{"compound": "Cd₂TeSe", "space_group": "P4̄m2, No. 115", "method": "HSE06", "theoretical direct gap Eg^dir [eV]": 1.36, "theoretical SOC-corrected band gap [eV]": 1.11}
{"compound": "LiSiSe₂", "space_group": "P1̄, No. 2", "method": "r2SCAN", "theoretical direct gap Eg^dir [eV]": 2.19}
{"compound": "Bi₂PbO₄", "space_group": "I4/mmm, No. 139", "method": "r2SCAN+rVV10", "theoretical direct gap Eg^dir [eV]": 0.55}
{"compound": "Nb₃Tl₄NaO₁₄", "space_group": "R3̄m, No. 166", "method": "HSE06", "theoretical direct gap Eg^dir [eV]": 2.52, "theoretical SOC-corrected band gap [eV]": 2.04}